{"compound": "amorphous InGaZnO₄ surface at a coverage of 6.9 OH per nm²", "system": "C atom (bonded to 3 H and C; one of 4 alike) of intact adsorbed Si(OEt)4, coverage 0.86 per nm²", "method": "PBEsol ΔSCF on r²SCAN+rVV10 geometries", "remark": "not checked against measurements; one small patch, and a learned potential made the glass; the surface is metastable, as it has a lower form; partly dissociated, with a bond stretched by over 18%; a bond of the surface opens", "core-level C 1s binding-energy shift (relative to C bonded to 3 H and C in gaseous Si(OEt)4) [eV]": -1.07}
{"compound": "pentatitanium trisilicide (Ti₅Si₃)", "space_group": "No. 193", "system": "0.2 at.% excess Ti", "method": "PBEsol + transition-state theory with r²SCAN vibrations", "remark": "the same calculation in r2SCAN missed its lab check on diffusion in compounds; a lower path may exist", "in-plane (basal) diffusion activation energy Q at 300 °C for net transport of entire formula units (not tracer diffusion) [eV]": 4.42, "base-10 logarithm of the in-plane (basal) formula-unit diffusion coefficient for net, non-tracer transport, in cm²/s, at 100 °C": -61.4, "base-10 logarithm of the in-plane (basal) formula-unit diffusion coefficient for net, non-tracer transport, in cm²/s, at 300 °C": -40.0, "base-10 logarithm of the in-plane (basal) formula-unit diffusion coefficient for net, non-tracer transport, in cm²/s, at 400 °C": -34.3}
{"compound": "gas-phase dissociation OsMe3⁺ → OsMe2⁺ + CH3", "method": "ωB97M-V//ωB97X-D3(BJ)", "remark": "not checked against measurements", "energy change on dissociation at 0 K [eV]": 2.94}
{"compound": "the gas-phase reaction Mo(NMe2)6 → Mo(NMe2)5 + NMe2", "method": "a collision-limit estimate on ωB97M-V//PBE0-D3(BJ)", "remark": "not checked against measurements", "log10 of an upper bound on the high-pressure rate constant in s⁻¹ at 200 °C": 6.6, "log10 of an upper bound on the high-pressure rate constant in s⁻¹ at 300 °C": 9.3, "log10 of an upper bound on the high-pressure rate constant in s⁻¹ at 400 °C": 11.1}
{"compound": "t-ZrO₂:Gd (P42/nmc) with 12.5% Gd on the cation sublattice and 3.12% charge-compensating V_O on the O sublattice", "system": "stress-free, one quasi-random Zr28Gd4O62 cell", "method": "r²SCAN+rVV10", "remark": "not checked against measurements; the cell is held, and may deform if free", "mean optical dielectric constant": 4.97}
{"compound": "anatase titanium dioxide", "space_group": "No. 141", "system": "Ru interstitial defect (Ruᵢ)", "method": "r2SCAN", "minimum Ru–O interatomic distance in charge state +6 [Å]": 1.77, "minimum Ru–O interatomic distance in charge state +3 [Å]": 1.96, "minimum Ru–O interatomic distance in charge state +2 [Å]": 2.00, "minimum Ru–O interatomic distance in charge state 0 [Å]": 2.08}
{"compound": "indium-doped wurtzite Al₀.₈₃Sc₀.₁₇N (8.33% of cation sites)", "system": "stress-free, one quasi-random Al36Sc8In4N48 cell, uniform polarization reversal through the layered hexagonal structure", "method": "r²SCAN+rVV10", "remark": "not checked against measurements", "ΔE_sw (switching barrier) [meV per formula unit]": 183.8, "end-point energy difference of the switching path (final minus initial) at fixed dopant arrangement [meV per formula unit]": 2.8, "switched charge density along c divided by two (P_s) [μC/cm²]": 122.2}
{"compound": "dissociation of adsorbed CH₂CHCHCCCH₂ into adsorbed CH₂CCCHCHCH and H on the Al/Ir-terminated IrAl(110) surface", "method": "rev-vdW-DF2", "remark": "this method missed its lab check", "forward activation barrier from the adsorbed reactant [eV]": 0.75, "transition-state level on the energy profile, with the gas-phase reactant as zero [eV]": -2.70}
{"compound": "Mo₃Pt₂N", "space_group": "No. 213", "system": "r2SCAN structure", "method": "HSE06 + Boltzmann transport with a constant mean free path", "remark": "the same calculation in r2SCAN missed its lab check", "apparent charge-carrier density from the modulus of the mean Hall constant at 295 K [×10²² cm⁻³]": 0.347, "Hall mobility at 295 K normalized to a 1 nm mean free path [cm²/Vs]": 2.46}
{"compound": "the reaction Si(CH3)2(OH)* → Si(CH3)2* + OH* on Ru(0001)", "method": "rev-vdW-DF2", "remark": "not checked against measurements", "reaction energy with each species adsorbed separately [eV]": 0.34}
{"compound": "zinc blende AlN with Mg on 33.3% of the cation sites and V on 16.7% of the cation sites", "system": "stress-free, one quasi-random Al24Mg16V8N48 cell", "method": "r²SCAN+rVV10", "Bader charge of Al (average) [e]": 2.48, "Bader charge of V (average) [e]": 1.97, "Bader charge of Mg (average) [e]": 1.69, "Bader charge of N (average) [e]": -2.13}
{"compound": "amorphous SiO₂ surface at a coverage of 4.1 OH per nm²", "system": "adsorbed product of the step OH* + aniline → NHPh* + H2O, coverage 0.69 per nm²", "method": "r²SCAN on r²SCAN+rVV10 geometries", "remark": "one small patch, and a learned potential made the glass; the surface is metastable, as it has a lower form; the product may have lower forms", "vacuum level (VL) shift due to the adsorbate, referenced to the adsorbate-free surface [eV]": -0.05}
{"compound": "monoclinic (P21/c) Hf0.5Zr0.5O2 with S on 3.12% of the anion sites", "system": "stress-free, one quasi-random Hf16Zr16O62S2 cell", "method": "r²SCAN+rVV10", "crystallographic density [g/cm^3]": 7.997, "effective frequency of the polar phonons [cm-1]": 335}
{"compound": "rhombohedral yttrium oxyfluoride", "space_group": "No. 166", "system": "Sb on the Y site (Sb_Y)", "method": "DD-RSH-CAM", "minimum Sb–O interatomic distance in charge state +2 [Å]": 1.89, "Sb dopant offset from the lattice site at q = +2 [Å]": 0.26, "minimum Sb–O interatomic distance in charge state 0 [Å]": 1.98, "Sb dopant offset from the lattice site at q = 0 [Å]": 0.24}
{"compound": "dissociation of adsorbed C₂H₆ into 2 adsorbed CH₃ on Si-terminated TiSi(210) (b < c < a setting)", "method": "harmonic transition-state theory on RPBE//rev-vdW-DF2", "remark": "the reactant is unbound in this method, so this means little", "log₁₀ of the forward rate constant k_f (s⁻¹) at 200 °C": -17.2, "log₁₀ of the forward rate constant k_f (s⁻¹) at 300 °C": -12.1, "log₁₀ of the forward rate constant k_f (s⁻¹) at 400 °C": -8.6}
{"compound": "a-HfO₂ with a surface OH coverage of 6.7 per nm²", "system": "reaction EtOH → OEt* + H* (by O-H scission; EtOH = ethanol), 1.19 nm² cell, gas at 10 Pa", "method": "transition-state theory on ωB97M-V//r²SCAN+rVV10", "remark": "r2SCAN+rVV10 missed its lab check on sticking probabilities; one patch of a glass that a learned potential made; the product can fall back, so it assumes a further step that takes 1 s; with estimated vibrations", "log10 of the net rate per site in s⁻¹ at 150 °C, ignoring competing reactions": -1.4, "log10 of the net rate per site in s⁻¹ at 250 °C, ignoring competing reactions": -3.4, "log10 of the net rate per site in s⁻¹ at 350 °C, ignoring competing reactions": -5.0, "log10 of the net rate per site in s⁻¹ at 450 °C, ignoring competing reactions": -6.2}
{"compound": "polar Pca2₁ ZrO₂ containing Bi on 18.8% of cation sites together with compensating O-site vacancies on 4.69% of O sites", "system": "stress-free, one quasi-random Zr26Bi6O61 cell, uniform polarization reversal with oxygen crossing the cation planes, through Pbcm", "method": "LDA", "remark": "the same calculation in r2SCAN+rVV10 missed its lab check; a more distorted form of the stress-free polar phase is lower; real films switch at far lower fields", "homogeneous-switching coercive field from the path's steepest slope, forward [MV/cm]": 17.1, "intrinsic coercive field from the maximum slope of the switching path, backward [MV/cm]": 11.5}
{"compound": "Si(001)-(2×1) with all other surface sites capped by Br", "system": "reaction SiHCl3(g) → SiHCl2* + Cl* (dissociative adsorption) at the two atoms of one dimer (bare Si and bare Si), 2.36 nm² cell", "method": "transition-state theory on r²SCAN+rVV10", "remark": "this method missed its lab check on barriers", "lg(k/s⁻¹), adsorbed state → TS, at 800 °C": 10.6, "lg(k/s⁻¹), adsorbed state → TS, at 1000 °C": 10.8}
{"compound": "amorphous 10:1:1 indium-gallium-zinc oxide", "system": "O atom (bonded to 3 In at 2.05 to 2.15 Å), defect-free, quenched sample 2", "method": "LAK on r²SCAN geometries", "remark": "such values missed their lab check; a learned potential made the glass", "¹⁷O C_Q [MHz]": 4.40}
{"compound": "pair of neutral Mn atoms in vacuum", "system": "lowest electronic state found, classical scattering by the repulsive part of the potential, by centre-of-mass energy", "method": "scalar-relativistic r²SCAN", "remark": "not checked against measurements", "momentum-transfer cross section at 100 eV [Å²]": 2.81, "momentum-transfer cross section at 300 eV [Å²]": 1.78, "momentum-transfer cross section at 1000 eV [Å²]": 0.994, "momentum-transfer cross section at 3000 eV [Å²]": 0.520}
{"compound": "A-type lanthanum oxide", "system": "Al on the La site (Al_La), charge -1, spin 1/2, about Cs symmetry, nucleus: La with 7 O at 2.34 to 2.88 Å, 3.74 Å from the atom with the most spin", "method": "PBEsol on HSE06 geometries", "remark": "hardly checked against measurements for such a metal; the cell is far too small for this state; the orbital term is left out, and may be large; the isotropic part lacks core polarization", "isotropic part of the ¹³⁹La hyperfine tensor [MHz]": 35.2, "¹³⁹La dipolar hyperfine term A_dip (A∥ = A_iso + 2A_dip) [MHz]": 5.97}
{"compound": "electron-impact fragmentation of ZrCl(OH)₂ gas into the positive ion ZrCl(OH)⁺ and the negative ion OH⁻", "method": "CCSD(T)//ωB97X-D3(BJ)", "remark": "not checked against measurements", "thermochemical threshold at 0 K [eV]": 10.71}
{"compound": "magnesium oxide (MgO)", "space_group": "No. 225", "system": "P on the O site (P_O), charge -1", "method": "r2SCAN", "remark": "such values missed their lab check", "initial-state E_B(defective) − E_B(pristine) for O 1s, averaged over 9 atoms 3.1 Å from the defect center [eV]": -0.61}
{"compound": "substrate-free Hf₀.₅Zr₀.₅O₂ film with a thickness of 4 cation layers, cut parallel to the (010) plane of the polar Pca21 crystal", "system": "polar axis c, Hf and Zr in alternate planes, with 2 H2O taken up on each face per 27 Å² cell", "method": "one-shot HSE06 on r²SCAN+rVV10 orbitals and geometries", "remark": "not checked against measurements; sensitive to the arrangement of H; the k-mesh can miss a band edge", "EA (bulk band edge, mean of both faces) [eV]": 1.96}